optB88-vdW run on TaNbS2Se2 [P3m1, trigonal] (remark: doubtful) finished: density of states within about 0.4 eV of the Fermi energy = 0.669 states/eV per atom
DFT (PBE) run on titanium niobium nitride (Ti2NbN3) [I4/mmm, tetragonal], point defect V_Nb⁰, 30 atoms per supercell finished: density of states within about 0.4 eV of the Fermi energy = 0.402 states/eV per atom
TPSS run on LiIr3 intermetallic [Imm2, orthorhombic] finished: density of states within about 0.4 eV of the Fermi energy = 0.664 states/eV per atom
RPBE run on TiNi2Al3 intermetallic [P-3m1, trigonal], point defect V_Ni⁰, 24 atoms per supercell finished: density of states within about 0.4 eV of the Fermi energy = 0.754 states/eV per atom
DFT (PBE) run on strontium calcium ruthenium oxide (SrCaRu2O6) [Amm2, orthorhombic], point defect V_O⁰ (site 2 of 4), 30 atoms per supercell finished: density of states within about 0.4 eV of the Fermi energy = 0.670 states/eV per atom
WC run on Sn3SiGe4 [P-43m] finished: density of states within about 0.4 eV of the Fermi energy = 0.075 states/eV per atom
DFT (PBE) run on HfVSi2Ge2 [F222, orthorhombic] finished: density of states within about 0.4 eV of the Fermi energy = 0.352 states/eV per atom
DFT (PBEsol) run on C15 CaAl2, point defect Sn_Al, 1 out of 16 finished: density of states within about 0.4 eV of the Fermi energy = 0.489 states/eV per atom
DFT-LDA run on CrB-type molybdenum monoboride, point defect O_i⁰, 28 atoms per supercell finished: density of states within about 0.4 eV of the Fermi energy = 0.404 states/eV per atom
DFT-LDA run on molybdenum vanadium sulfide (MoVS4) [P-6m2, hexagonal], neutral vanadium self-interstitial, 24 atoms per supercell finished: density of states within about 0.4 eV of the Fermi energy = 0.404 states/eV per atom, spin polarization P close to the Fermi level = 24.56 %, net spin magnetic moment per cell = 1.161 μ_B, highest spin magnetic moment among all atomic sites = 0.820 μ_B
DFT (PBE) run on Be2YNbSi2 [P-3m1], neutral B interstitial, under +2% of biaxial strain in the (0001) plane (on the ordered crystal's own axes), 24-atom cell finished: density of states within about 0.4 eV of the Fermi energy = 0.272 states/eV per atom
r2SCAN+D3(BJ) run on TaWS2Se2 [P3m1, trigonal] finished: density of states within about 0.4 eV of the Fermi energy = 0.332 states/eV per atom
DFT-LDA run on Si3Ge2Sn [P3m1, trigonal], point defect In_Sn, 1 out of 4 finished: density of states within about 0.4 eV of the Fermi energy = 0.102 states/eV per atom
optB88-vdW run on titanium molybdenum rhenium sulfide (TiMo2ReS8) [Pmm2, orthorhombic], point defect N_S (next to 2 Mo and 1 Ti), 1 out of 16 finished: density of states within about 0.4 eV of the Fermi energy = 0.448 states/eV per atom
r2SCAN+D3(BJ) run on W2Ti2S5Te3 [Cm, monoclinic] finished: density of states within about 0.4 eV of the Fermi energy = 0.488 states/eV per atom
DFT (PBEsol) run on NbIn3N4 [Pm-3m] finished: density of states within about 0.4 eV of the Fermi energy = 0.379 states/eV per atom
SCAN run on PtNiAl3 intermetallic [P3m1, trigonal] finished: density of states within about 0.4 eV of the Fermi energy = 0.224 states/eV per atom
DFT-LDA run on fully lithiated graphite (LiC6), point defect B_C, x_B = 8.33% finished: density of states within about 0.4 eV of the Fermi energy = 0.114 states/eV per atom
DFT (PBEsol) run on LiPd7 [Fm-3m] (remark: doubtful) finished: density of states within about 0.4 eV of the Fermi energy = 1.138 states/eV per atom
DFT (PBEsol) run on titanium cobalt germanide (Ti4Co7Ge6) [Im-3m, cubic], point defect Cu_Co (6-fold site), 1 out of 14 (remark: doubtful) finished: density of states within about 0.4 eV of the Fermi energy = 0.728 states/eV per atom
DFT-LDA run on palladium nickel silicide (PdNiSi) [P31m, trigonal], point defect Sn_Si (next to 3 Ni and 6 Pd), 1 out of 9 finished: density of states within about 0.4 eV of the Fermi energy = 0.235 states/eV per atom
PBE+U run on indium manganese iron oxide (In2MnFeO6) [P-6m2, hexagonal] (remark: not the ground state) finished: density of states within about 0.4 eV of the Fermi energy = 0.068 states/eV per atom, spin polarization P close to the Fermi level = -20.86 %, highest spin magnetic moment among all atomic sites = 4.121 μ_B
DFT (PBEsol) run on Ta2NbVTeSe7, freestanding sheet finished: density of states within about 0.4 eV of the Fermi energy = 0.539 states/eV per atom, spin polarization P close to the Fermi level = 7.82 %, highest spin magnetic moment among all atomic sites = 1.155 μ_B, mixing enthalpy ΔH_mix with respect to Ta2Nb2TeSe7 and Ta2V2TeSe7 in the same 2D structure = 3.649 meV/atom
SCAN run on Be [P63/mmc], neutral N interstitial, 36-atom cell finished: density of states within about 0.4 eV of the Fermi energy = 0.091 states/eV per atom